Simulation summary

According to DFT (r2SCAN), a free-standing (010) slab, 3.89 nm thick, of hafnium disilicide (HfSi2) (Cmcm) (26 atomic layers, both faces Si-terminated and cut 2.10 Å above the next Hf layer, 300 K, current along [001], by projection on atomic spheres) has a share of the ballistic conductance carried by surface states (over 75% of their weight within 5 Å of the surface) of 28 %.